First-principles data

Q: What does WC give for rhombohedral SrHfO₂F₂ in R3m, #160?
A: The mean atomic volume is 13.1 Å3/atom.